First-principles data

According to PET-OMat-S (machine-learned potential), rhombohedral LaNbC2 in R-3m has a lowest optical phonon at the zone centre (negative if imaginary) of 113.0 cm⁻¹.

At the DFT-PBEsol level, trigonal InGaAs2 in P3m1 (biaxially strained by -0.8% in the (0001) plane) shows a lowest optical phonon at the zone centre (negative if imaginary) of 34.70 cm⁻¹.

At the PET-OMAD-S (machine-learned potential) level, L12 Pt3Sn in Pm-3m shows a lowest optical phonon at the zone centre (negative if imaginary) of 92.20 cm⁻¹.

At the PET-OMat-S (machine-learned potential) level, NiIn2O4 in Fd-3m shows a lowest optical phonon at the zone centre (negative if imaginary) of 74.58 cm⁻¹.

At the EAM (force field) level, TiW in Cmmm shows a lowest optical phonon at the zone centre (negative if imaginary) of 99.54 cm⁻¹.

At the DFT-r2SCAN level, tetragonal LaB2 in I4/mmm (in the LaC2 lattice) shows a lowest optical phonon at the zone centre (negative if imaginary) of 134.2 cm⁻¹.

At the PET-OMat-S (machine-learned potential) level, cubic perovskite SrNbO3 in Pm-3m (at 5 GPa) shows a lowest optical phonon at the zone centre (negative if imaginary) of 89.20 cm⁻¹.

According to MACE-MPA-0 (machine-learned potential), TaWN2 in Pmm2 (+1% biaxial strain in the (010) plane, other dimensions held) has a lowest optical phonon at the zone centre (negative if imaginary) of 109.6 cm⁻¹.

According to PET-OMAD-S (machine-learned potential), a 2D sheet of TiSSe has a lowest optical phonon at the zone centre (negative if imaginary) of 123.0 cm⁻¹.

According to DFT-PBEsol, trigonal Al3PAs2 in P3m1 (pressure: 2 GPa) has a lowest optical phonon at the zone centre (negative if imaginary) of 62.70 cm⁻¹ and a mean electronic relative permittivity of 9.014.

According to PET-OMat-S+D3(BJ) (machine-learned potential), CuAu-ordered Ga2AsP has a lowest optical phonon at the zone centre (negative if imaginary) of 81.74 cm⁻¹.

At the EAM (force field) level, orthorhombic TiTa in Cmmm (uniaxial strain ∥ [100]: -2.4%, transverse dimensions constant) shows a lowest optical phonon at the zone centre (negative if imaginary) of 67.93 cm⁻¹.

According to GFN1-xTB (tight binding), trigonal W2Mo2Se7Te in P3m1 (remark: doubtful: it relaxed to a cell whose proportions differ from the given one's by over 8%) has a lowest optical phonon at the zone centre (negative if imaginary) of 13.73 cm⁻¹.

According to PET-MAD-S 1.6 (machine-learned potential), tetragonal VWO5 in I4mm has a lowest optical phonon at the zone centre (negative if imaginary) of -205.5 cm⁻¹.

At the SevenNet-0 (machine-learned potential) level, rhombohedral Ge3Si in R3m (biaxially strained by -1.2% in the (11-20) plane) shows a lowest optical phonon at the zone centre (negative if imaginary) of 72.41 cm⁻¹.

At the DFT-PBEsol level, hexagonal close-packed elemental tantalum shows a lowest optical phonon at the zone centre (negative if imaginary) of -66.35 cm⁻¹.